Calculated properties

Calculations on KReClF₅ (I4mm) with r²SCAN (remark: doubtful: the cell and its end members may not have kept one structure) yield an energy of mixing from KReF6 and KReCl6 in the Fm-3m structure of -30.60 meV/atom.